First-principles data

Within SevenNet-0+D3(BJ) (machine-learned potential), Sn2HfGeSi2N8 [Cm] (-1.6% uniaxial strain along [001]) is found to have an energy relative to the unstrained structure of 2.614 meV per atom and a uniaxial stress (tension positive) of -4.795 GPa.
Within MACE-MPA-0 (machine-learned potential), chalcopyrite CuGaSe2 [I-42d] (+1% uniaxial strain along [110], other dimensions held) is found to have an energy relative to the unstrained structure of 0.702 meV per atom and a uniaxial stress (tension positive) of 0.982 GPa.
Within EAM (force field), orthorhombic TiW4 [Fmmm] (+1.6% biaxial strain in the (001) plane) is found to have an energy relative to the unstrained structure of 11.94 meV per atom and an average in-plane stress (tensile positive) of 7.145 GPa.
Within DFT-PBE, Y3LuO6 [R3] (+3.6% biaxial strain in the (0001) plane, other dimensions held) (remark: doubtful) is found to have an energy relative to the unstrained structure of 40.65 meV per atom.
orthorhombic ordered Hf0.25Ti0.75O2 [Immm] (+1.2% biaxial strain in the (001) plane) was studied in PET-MAD-S 1.6 (machine-learned potential), where its energy relative to the unstrained structure equals 5.786 meV per atom and its average in-plane stress (tensile positive) equals 6.960 GPa.
Na2Zn2CSe [P4mm] (+1.5% uniaxial strain along [110]) was studied in PET-OMat-S (machine-learned potential), where its energy relative to the unstrained structure equals 0.928 meV per atom and its uniaxial stress (tension positive) equals 1.114 GPa.
CaHgOS [P63mc] (-1.6% biaxial strain in the (0001) plane) was studied in SevenNet-0 (machine-learned potential), where its energy relative to the unstrained structure equals 3.937 meV per atom and its average in-plane stress (tensile positive) equals -1.943 GPa.
WMoS2Te2 [P-6m2] (+1% biaxial strain in the (10-10) plane, other dimensions held) was studied in rev-vdW-DF2, where its energy relative to the unstrained structure equals 1.126 meV per atom and its average in-plane stress (tensile positive) equals 1.076 GPa.
Within rev-vdW-DF2, monoclinic ordered GeS0.25Se0.75 [Pm] (+2% uniaxial strain along [100]) is found to have an energy relative to the unstrained structure of 0.554 meV per atom and a uniaxial stress (tension positive) of 0.391 GPa.
orthorhombic ordered Sc0.8In0.2N [Immm] (+1.6% biaxial strain in the (010) plane, other dimensions held) was studied in DFT-PBE, where its energy relative to the unstrained structure equals 7.502 meV per atom and its average in-plane stress (tensile positive) equals 6.618 GPa.
NaLi2H3 [P-3m1] (-1% uniaxial strain along [11-20]) was studied in MACE-MPA-0 (machine-learned potential), where its energy relative to the unstrained structure equals 0.227 meV per atom and its uniaxial stress (tension positive) equals -0.726 GPa.
tetragonal ScCu2PS2 [I4/mmm] (-2% uniaxial strain along [100]) was studied in PET-OMAD-S (machine-learned potential), where its energy relative to the unstrained structure equals 2.150 meV per atom and its uniaxial stress (tension positive) equals -1.922 GPa.
trigonal GeTa2C2Sn [P3m1] (-1% biaxial strain in the (0001) plane) was studied in MACE-MPA-0 (machine-learned potential), where its energy relative to the unstrained structure equals 1.939 meV per atom and its average in-plane stress (tensile positive) equals -1.862 GPa.
BaAuInAs2 [P3m1] (-3% uniaxial strain along [0001]) was studied in optB88-vdW, where its energy relative to the unstrained structure equals 4.683 meV per atom and its uniaxial stress (tension positive) equals -1.707 GPa.
Within rev-vdW-DF2, orthorhombic AsCl3 [P212121] (-2% uniaxial strain along [001]) is found to have an energy relative to the unstrained structure of 0.625 meV per atom and a uniaxial stress (tension positive) of -0.350 GPa.
rhombohedral ScInO3 [R3c] (-2.4% biaxial strain in the (0001) plane) was studied in PET-MAD-S 1.6 (machine-learned potential), where its energy relative to the unstrained structure equals 15.46 meV per atom and its average in-plane stress (tensile positive) equals -8.515 GPa.